Simulation summary

According to RPBE, Co substituting for Si at the coincidence interface of tetragonal MoSi2(110) with Ti-terminated TiN(111) (one solute atom per 0.71 nm², matched at 4:9 surface cells, rotated by 0.1°, TiN strained by 0.9% and 0.6%) (remark: not checked against measurements; an idealized interface, with no sites tried inside the TiN) has an energy change on moving the solute from a substitutional site in bulk MoSi$_{2}$ to the most stable segregation site of -1.01 eV.
At the DFT-r2SCAN level, Cu on Si sites at the (211) twin boundary in C11b MoSi$_{2}$ (Si substitutional site, 2.5 Å off the boundary plane, 1 solute/0.85 nm²) (remark: not checked against measurements) shows a solute binding energy relative to a substitutional site in bulk MoSi$_{2}$, negative if bound of -0.08 eV.